First-principles data

Experiment gives Mn3Si (Fm-3m) a formation enthalpy of -25.6 kcal/mol, or -0.278 eV/atom (298 K).
Task: estimate the revPBE result for Mn3Si (Fm-3m).
Answer: ΔH_f -0.31 eV per atom